Simulation summary

Fr2KAt3 (P-3m1) / r2SCAN+rVV10 / average Bader volume of Fr: 48.2 Å3 / average Bader volume of K: 24.4 Å3 / average Bader volume of At: 70.0 Å3
Y₂InN (P6₃/mmc) / DFT-r2SCAN / average Bader volume of Y: 16.0 Å3 / average Bader volume of In: 36.2 Å3 / average Bader volume of N: 16.8 Å3
L21 Ni₂ZrSn / DFT-r2SCAN / average Bader volume of Ni: 14.5 Å3 / average Bader volume of Zr: 13.4 Å3 / average Bader volume of Sn: 19.1 Å3
MgFeCrO₄ (Imma) / r2SCAN+U / average Bader volume of Mg: 5.3 Å3 / average Bader volume of Fe: 7.5 Å3 / average Bader volume of Cr: 7.6 Å3 / average Bader volume of O: 13.5 Å3
HfTaCr₄ (F4̄3m) / DFT-r2SCAN / average Bader volume of Hf: 13.3 Å3 / average Bader volume of Ta: 16.5 Å3 / average Bader volume of Cr: 13.7 Å3
Ti₂CrPtN (P4/mmm) / DFT-r2SCAN / average Bader volume of Ti: 9.2 Å3 / average Bader volume of Cr: 10.7 Å3 / average Bader volume of Pt: 26.2 Å3 / average Bader volume of N: 10.2 Å3
Ba₂AlSbTe₅ (Pnma) / r2SCAN+rVV10 / average Bader volume of Ba: 29.4 Å3 / average Bader volume of Al: 7.8 Å3 / average Bader volume of Sb: 27.7 Å3 / average Bader volume of Te: 46.2 Å3
AcInPuO₆ (P3̄1c) / r2SCAN+U / average Bader volume of In: 11.9 Å3 / average Bader volume of Ac: 23.1 Å3 / average Bader volume of Pu: 13.8 Å3 / average Bader volume of O: 16.0 Å3
K₃AgPb₂O₆ (C2/m) / DFT-r2SCAN / average Bader volume of K: 17.8 Å3 / average Bader volume of Ag: 18.8 Å3 / average Bader volume of Pb: 14.6 Å3 / average Bader volume of O: 14.3 Å3
BaMg5Si3 (Cmcm) / DFT-r2SCAN / average Bader volume of Ba: 30.1 Å3 / average Bader volume of Mg: 7.2 Å3 / average Bader volume of Si: 47.3 Å3
germanium monoxide (Imm2) / r2SCAN+rVV10 / average Bader volume of Ge: 22.8 Å3 / average Bader volume of O: 14.0 Å3
Ag3Au2Zn4 (C2/m) / DFT-r2SCAN / average Bader volume of Ag: 16.8 Å3 / average Bader volume of Au: 20.8 Å3 / average Bader volume of Zn: 12.4 Å3
Y₄Mg₅Ni₂ (P2/m) / DFT-r2SCAN / average Bader volume of Y: 19.9 Å3 / average Bader volume of Mg: 25.7 Å3 / average Bader volume of Ni: 30.6 Å3
TaPd12Sn3 (P4/mmm) / DFT-r2SCAN / average Bader volume of Ta: 12.8 Å3 / average Bader volume of Pd: 16.1 Å3 / average Bader volume of Sn: 15.7 Å3
Pd4Au3In (I4/mmm) / DFT-r2SCAN / average Bader volume of Pd: 15.8 Å3 / average Bader volume of Au: 17.9 Å3 / average Bader volume of In: 14.5 Å3
Ca₂Ir₁₂Si₇ (P6̄) / DFT-r2SCAN / average Bader volume of Ca: 11.9 Å3 / average Bader volume of Ir: 19.1 Å3 / average Bader volume of Si: 8.5 Å3
Ca₃Cd₂O₅ (C2/m) / DFT-r2SCAN / average Bader volume of Ca: 11.3 Å3 / average Bader volume of Cd: 14.8 Å3 / average Bader volume of O: 14.2 Å3
FrCuThS₃ (Cmcm) / r2SCAN+rVV10 / average Bader volume of Fr: 40.9 Å3 / average Bader volume of Cu: 14.1 Å3 / average Bader volume of Th: 20.4 Å3 / average Bader volume of S: 30.9 Å3
RuHBr₄ (C2/c) / r2SCAN+rVV10 / average Bader volume of Ru: 14.8 Å3 / average Bader volume of H: 3.9 Å3 / average Bader volume of Br: 32.1 Å3
BaMn₂(PO₄)₂ (I4₁/acd) / r2SCAN+U / average Bader volume of Ba: 22.6 Å3 / average Bader volume of Mn: 9.7 Å3 / average Bader volume of P: 2.8 Å3 / average Bader volume of O: 13.9 Å3
PuFeAl (C2/m) / DFT-r2SCAN / average Bader volume of Pu: 22.0 Å3 / average Bader volume of Fe: 18.1 Å3 / average Bader volume of Al: 15.2 Å3
BaGaSbS₄ (P2₁/m) / r2SCAN+rVV10 / average Bader volume of Ba: 27.4 Å3 / average Bader volume of Ga: 11.7 Å3 / average Bader volume of Sb: 24.0 Å3 / average Bader volume of S: 31.2 Å3
CsSrCdBr5 (C2/c) / r2SCAN+rVV10 / average Bader volume of Cs: 40.1 Å3 / average Bader volume of Sr: 19.6 Å3 / average Bader volume of Cd: 21.5 Å3 / average Bader volume of Br: 44.8 Å3
Ba₆Bi₂AsS (P2₁/c) / r2SCAN+rVV10 / average Bader volume of Ba: 34.7 Å3 / average Bader volume of Bi: 67.8 Å3 / average Bader volume of As: 46.1 Å3 / average Bader volume of S: 37.3 Å3
Hf₂WB₆ (P6/mmm) / DFT-r2SCAN / average Bader volume of Hf: 11.1 Å3 / average Bader volume of W: 13.2 Å3 / average Bader volume of B: 8.3 Å3
C₁₀H₁₄O₃Se (P1̄) / r2SCAN+rVV10 / average Bader volume of C: 7.8 Å3 / average Bader volume of H: 6.4 Å3 / average Bader volume of O: 14.9 Å3 / average Bader volume of Se: 29.2 Å3
Nb₄WRh (P2/m) / DFT-r2SCAN / average Bader volume of Nb: 15.4 Å3 / average Bader volume of W: 19.6 Å3 / average Bader volume of Rh: 19.8 Å3
FeNi₃B₂ (Fmm2) / DFT-r2SCAN / average Bader volume of Fe: 9.1 Å3 / average Bader volume of Ni: 9.7 Å3 / average Bader volume of B: 7.2 Å3
Bi₃MoO₇ (C2) / r2SCAN+U / average Bader volume of Bi: 18.5 Å3 / average Bader volume of Mo: 9.8 Å3 / average Bader volume of O: 14.0 Å3
Rh₆Sn₄B (P6₃/mmc) / DFT-r2SCAN / average Bader volume of Rh: 17.2 Å3 / average Bader volume of Sn: 19.7 Å3 / average Bader volume of B: 5.9 Å3
Rb₂HgCl₂F₂ (I4/mmm) / r2SCAN+rVV10 / average Bader volume of Rb: 26.0 Å3 / average Bader volume of Hg: 17.9 Å3 / average Bader volume of Cl: 34.6 Å3 / average Bader volume of F: 14.7 Å3
GdBi (Fm-3m) / r2SCAN+rVV10 / average Bader volume of Gd: 20.0 Å3 / average Bader volume of Bi: 43.9 Å3